Calculated properties

Q: What does PBEsol give for orthorhombic Cu2 S4 Sn1 Tl2 [Ibam, No. 72] (+2.4% biaxial strain in the (100) plane, other dimensions held)?
A: The strain energy is 5.021 meV atom⁻¹ and the mean in-plane normal stress in the tension-positive convention is 1.607 GPa.